DFT results

r2SCAN+U+rVV10 predicts that monoclinic CoK2Br4 [P21/m] has an energy of formation of -1.43 eV/atom.
r2SCAN+rVV10 predicts that SnSb2Te4 [Cmcm] has a states at Fermi level with spin-orbit coupling of 0.012 per eV per atom.
r2SCAN+rVV10 gives monoclinic DyRb3Cl6 [P21/c] an energy of formation of -2.51 eV/atom.
r2SCAN gives Rb2PaF6 [P42/mnm] a calculated least direct gap of 1.55 eV and a calculated band gap with spin-orbit coupling of 1.37 eV.
r2SCAN+SOC gives monoclinic SrGeAs2 [C2/c] a valence spin splitting of 0.00 meV, a valence spin splitting coefficient α of 0.00 eV Å, a conduction spin splitting of 0.00 meV and a conduction spin splitting coefficient α of 0.00 eV Å.
HSE06 predicts that rhombohedral Rh3Ca2SrO8 [R3m] has a sizes of the largest moments within atomic spheres (Rh) of 0.19 μB.
r2SCAN+U gives cubic In2Fe2O7 [Fd-3m] a shear modulus of 53.0 GPa, a Young's modulus of 146 GPa, a Poisson ratio of 0.38, a density of 6.33 g/cm³, a hydrostatic bulk modulus of 198 GPa and a universal anisotropy index of 1.8.
r2SCAN gives monoclinic OsSi2 [C2/m] an electrons per atom (filled shells, Os 5d) of 7.2, a band centre from the Fermi level (filled shells, Os 5d) of -4.16 eV, an electrons per atom (filled shells, Si 3p) of 2.6 and a band centre from the Fermi level (filled shells, Si 3p) of -5.21 eV.